With r2SCAN+rVV10, we obtain for the reaction Si-N + CH3OH → Si-OCH3 + H-N of one molecule with one Si-N bond in hydrogenated amorphous silicon carbon nitride (SiCN:H) with 39 at.% H (model composition Si<sub>36</sub>N<sub>22</sub>C<sub>28</sub>H<sub>54</sub>) (min. found across such bonds) (remark: barely checked against measurements; the glass is a bond-switching model; probably about 0.2 eV too low, to judge by coupled cluster on molecules; the attacked bond doesn't fully break) a transition-state energy (relative to the free gas and the empty glass) of 0.34 eV.
Calculations on the Ru(hcp)/Mo(bcc) interface in the (0001)/(110) orientation (energetically preferred of 3 small samples, layers given bottom to top with 15 and 14 surface cells, strained no more than 1.4%, upper close-packed rows at 11° to the lower, approx. 25% of atoms randomly exchanged between the two atomic layers at the interface) with DFT (r2SCAN) (remark: the mixing is imposed, and needn't be stable) yield a net Bader charge per area of the lower Ru of -6.7 e/nm² and a net Bader charge per area of the upper Mo of 6.7 e/nm².
With hybrid DFT (HSE06), we obtain for wurtzite Al0.75Sc0.25N with Ca on 4.17% of the cation sites and O on 4.17% of the anion sites (stress-free, one quasi-random Al34Sc12Ca2N46O2 cell) a longitudinal sound speed along c at open circuit of 9.12 km/s.
Calculations on the gas-phase reaction HfCpCl3 + cyclo[NHSiH2NHSiH2] → Hf(cyclo[NSiH2NHSiH2])Cl3 + CpH (second reactant: a molecular model of a silazane ring of two Si; surface modeled: silicon nitride) with ωB97X-D3(BJ) (remark: a structure keeps a stray imaginary mode) yield an activation entropy at 298 K and 1 bar (from separated reactants, singlet path) of -187.5 J/(mol K) and a zero-point contribution to the activation enthalpy (from separated reactants, singlet path) of -10.1 kJ/mol.